DFT-PBEsol run on Sn2CuPd2Ni3 [Pm] finished: density of states within about 0.2 eV of the Fermi level = 0.522 states/eV per atom
DFT-r2SCAN run on TaLu6O12 [R-3], (0001) biaxial strain, ε = -2% finished: lattice constant a = 9.436 Å, lattice constant c = 9.251 Å, density = 9.935 g/cm³, mean distance to the nearest neighbour = 2.077 Å, shortest distance from Lu to its first shell of neighbours = 2.129 Å, longest distance from Lu to its first shell of neighbours = 2.501 Å